trigonal PoBiBr (P3m1, #156), freestanding sheet, 1 layer
functional: MS2
remark: doubtful
ionization energy: 5.35 eV

TiS2I2 (C2/m), sheet, 1 layer
functional: r2SCAN+SOC
ionization energy: 5.97 eV

In3Ga2Sb5 (I-4m2), (100) surface, 6.7 Å film
functional: r2SCAN
ionization energy: 4.71 eV

(001) alpha-Cu2BaSe2 surface, 10.6 Å film
functional: r2SCAN
ionization energy: 2.90 eV

(110) orthorhombic PtCaAs surface (Pmc2_1, #26), 11.7 Å film
functional: HISS
ionization energy: 4.18 eV

(001) monoclinic InHBr surface (C2/m, #12), 13.4 Å film
functional: PBEsol
ionization energy: 5.19 eV

LaCuO3 (Pbcm), (010) surface, 19.0 Å film
functional: r2SCAN+D3(BJ)
ionization energy: 4.85 eV

(001) cubic CrLaF6 surface (Fm-3m, #225), 12.6 Å film
functional: r2SCAN
ionization energy: 6.51 eV

monoclinic Mo2S2SeTe (C2/m, #12), freestanding sheet, 2 layers
functional: optB86b-vdW
ionization energy: 5.72 eV

orthorhombic HBiSe2O6 (Cmc2_1, #36), freestanding sheet, 3 layers
functional: HSE06+D3(BJ)
remark: doubtful
ionization energy: 5.93 eV

(001) monoclinic SrSeO3 surface (P2_1/m, #11), 18.7 Å film
functional: PBEsol
ionization energy: 5.63 eV

Mo2WS5Te, neutral S vacancy (VS) (site 5 of 5) in a sheet, 27-atom cell
functional: PBEsol
remark: doubtful
ionization energy: 5.14 eV

Zr2TiS3Se3 (Cm), sheet, 2 layers
functional: r2SCAN+rVV10+SOC
ionization energy: 5.91 eV

(110) tetragonal CuAsO4 surface (I4_1md, #109), 9.0 Å film
functional: PBEsol
ionization energy: 7.59 eV

LaCN2F (Cmcm), (100) surface, 7.7 Å film
functional: LDA
ionization energy: 5.43 eV

(100) tetragonal MoAgLiO4 surface (I-4, #82), 5.0 Å film
functional: PBEsol
ionization energy: 6.73 eV

(11-20) rhombohedral Zn2HgBeS4 surface (R3m, #160), 3.8 Å film
functional: r2SCAN
ionization energy: 6.47 eV

(100) monoclinic CoCuBaF6 surface (C2, #5), 5.6 Å film
functional: HISS
ionization energy: 7.79 eV

Na4GaI5 (C2/m), (100) surface, 6.6 Å film
functional: PBEsol
ionization energy: 4.87 eV

(010) orthorhombic K2CsBr3 surface (Immm, #71), 6.9 Å film
functional: HISS
ionization energy: 7.01 eV

monoclinic Sb4S2SeTe3 (Cm, #8), freestanding sheet, 1 layer
functional: rVV10
remark: doubtful
ionization energy: 6.07 eV

In3Ga2As4Sb (Cm), (010) surface, 6.4 Å film
functional: HISS
ionization energy: 5.50 eV

(11-20) trigonal Ca2H3Br surface (P-3m1, #164), 11.6 Å film
functional: HSE06
ionization energy: 3.87 eV

(100) orthorhombic ordered AlP0.6Sb0.4 surface (Imm2, #44), 8.1 Å film
functional: LDA
ionization energy: 5.54 eV